Simulation summary

Measurements on Al2O3 (corundum, R-3c) find a formation enthalpy of -1675.7 kJ/mol (single crystal, 298.15 K, combustion calorimetry). According to r²SCAN, α-Al2O3 [R-3c] (no spin) has a formation enthalpy of -3.31 eV per atom.

According to r²SCAN, with a whole hole, AgAuS₃Te [P2₁/c, No. 14] (element: S, hole: whole) has a S K-edge energy at the first inflection point (full core hole) of 2470.0 eV, a S K-edge first-peak energy with a full core hole of 2470.6 eV, a X-ray absorption cross section at the first maximum of the sulfur K edge in the full-core-hole approximation of 0.170 Mb and a position of the sulfur K-edge absorption maximum in the full core-hole (FCH) approximation of 2470.6 eV.

At the r²SCAN level, Sc7Rh2Te2 [Imm2] shows a compression modulus of 82 GPa.

At the r²SCAN+U+rVV10 level, cesium tetrachloroferrate(III) (CsFeCl₄) [Pnma, No. 62] shows a largest atom-resolved magnetic moment of 3.90 μ_B, a magnetisation μ0M of 0.00 T and an energy advantage of parallel spin alignment over the best alternative arrangement of -6 meV per magnetic atom.

In the lab, SrPo (Fm-3m) shows a density of 6.3 g/cm³ (halite type). At the r²SCAN level, SrPo [Fm-3m] shows a volumetric mass density of 6.11 g/cm3, an energy above the convex hull of competing phases of -370 meV/atom and a cohesive energy (E_coh) of 3.76 eV per atom.

At the r²SCAN+rVV10 level, AgAsCu₂Te₄ [I-4, No. 82] shows a compression modulus of 56 GPa.

At the r²SCAN+rVV10 level, Ca₂Ga₂Se₅ [P-3m1, No. 164] shows a calculated VBM–CBM gap of 0.40 eV.

According to r²SCAN, Lu11Y12HfO26(O2)11 [P1] (remark: the magnetic order is undecided) has a magnetic moment of 0.01 μ_B/atom.